First-principles data

Calculations on KNaTl₂Cl₈ (I4̄) with HSE06 (remark: doubtful: it includes the strain energy of another functional's geometry) yield an energy of mixing from KTlCl4 and NaTlCl4 in the I41/a structure of 5.802 meV/atom.